PdSe2Br6 (P-1) by HSE → computed smallest direct gap 2.35 eV
Na3Nb3O6(BO3)2 (Cc) by r²SCAN → ε_elec from r2SCAN 4.04
Co2 Mn2 N1 (P4/mmm), (101) surface by r²SCAN → γ_surf 2.08 J m⁻²
ZnSO4 (anhydrous zinc sulfate) (R-3), non-spin-polarized by r²SCAN → calculated density 1.89 g/cm³, crystal binding energy relative to isolated atoms 4.15 eV atom⁻¹ [expt.: ZnSO4 (Pnma): density = 3.8 g/cm³, cohesive energy = 2389 kJ/mol, or 4.1267 eV per atom (enthalpy of atomisation at 298.15 K)]
simple hexagonal germanium by GGA-PBE → E_form 0.24 eV atom⁻¹
Al1 Cd1 Ga1 Te4 (I-4), start: r²SCAN by G0W0 from r2SCAN → lowest direct QP gap from one-shot GW starting from r2SCAN 2.80 eV, minimum direct gap minus fundamental gap from G0W0 on top of r2SCAN 0.19 eV
Bi1 Sm2 (I4/mmm) by r²SCAN → E_form -0.82 eV atom⁻¹
P2Br4 (diphosphorus tetrabromide) (P-1) by r2SCAN+D4 → volume per atom 31.6 Å^3/atom
FeO2 (iron dioxide) (I-42d) by r²SCAN → calculated density 3.28 g/cm³, crystal binding energy relative to isolated atoms 4.61 eV atom⁻¹, density of states at the Fermi level 0.121 per eV per atom
Cs4 O7 P2 (Cm) by r²SCAN → E_form -2.38 eV atom⁻¹
Cd1 Cs1 Cu3 F12 (P2_13) by r²SCAN → calculated density 3.92 g/cm³, formation energy ΔEcp relative to the most competing phases 16 meV/atom, crystal binding energy relative to isolated atoms 3.40 eV atom⁻¹
MnAsO4 (manganese(III) arsenate) (Cmcm) by r²SCAN (remark: the magnetic order is undecided) → largest local moment 3.23 Bohr magnetons, magnetic polarization J 0.00 T, energy of the lowest non-ferromagnetic order relative to the ferromagnetic state -0.4 meV per magnetic atom
Co1 F6 Mn1 (P-1) by r2SCAN+U → E_form -2.46 eV atom⁻¹
anti-Ruddlesden–Popper Ca4As2O (I4/mmm) by AFQMC on cohesion (against r2SCAN) → ΔE_coh (AFQMC − DFT) -0.22 eV atom⁻¹
Bi2 K1 Na1 Sr2 (I-42d) by GGA-PBE → calculated density 4.26 g/cm³, formation energy ΔEcp relative to the most competing phases 52 meV/atom, crystal binding energy relative to isolated atoms 2.36 eV atom⁻¹
Ac2 Mn2 O7 (Cmcm) by r²SCAN (remark: the magnetic order is undecided) → largest local moment 2.38 Bohr magnetons, magnetic polarization J 0.00 T, energy of the lowest non-ferromagnetic order relative to the ferromagnetic state -20 meV per magnetic atom
Au2 Cs1 Li1 Te2 (Cccm) by r²SCAN → E_form -0.72 eV atom⁻¹
NaMnAsPO7 (P1) by r2SCAN+U → volume per atom 11.6 Å^3/atom
Co1 N2 O1 Sr3 (P4/mmm) by r²SCAN → computed Eg 0.56 eV
Ag2 Au1 Gd6 (P-62m) by r²SCAN → net magnetic moment μ 5.59 μB/atom
Ba1 H3 Sn1 (C2/m) by HSE → computed Eg 0.97 eV
Cr1 Mn2 O6 Os1 (R3) by r2SCAN+U → computed smallest direct gap 1.43 eV
Na1 Nb1 O2 (P6_3/mmc) by r2SCANh → computed Eg 2.29 eV
MnCr2S4 (manganese thiochromite) (C2/m) by r2SCAN+rVV10 → E_form -1.09 eV atom⁻¹
Re1 Ta1 W1 (P4mm) by r²SCAN → E_form -0.32 eV atom⁻¹
Cu1 Ga1 Te4 Zn2 (I-42m) by GGA-PBEsol → computed smallest direct gap 0.70 eV
F6 Mn1 V1 (R-3) by r²SCAN → volume per atom 12.9 Å^3/atom
Cs4 Pb1 Sn3 (Cc) by r²SCAN → volume per atom 49.8 Å^3/atom
Cl5 Cs1 Hg2 (C2/m) by r2SCAN+rVV10 → net magnetic moment μ 0.00 μB/atom
Na7 S13 Sb6 (R-3) by r2SCAN+rVV10 → volume per atom 22.8 Å^3/atom
Ac2 Cu2 O5 (Pmmm) by HSE → computed smallest direct gap 3.17 eV, calculated density 8.97 g/cm³
Ar2K2PtS2 (Cmmm) by r²SCAN → net magnetic moment μ 0.00 μB/atom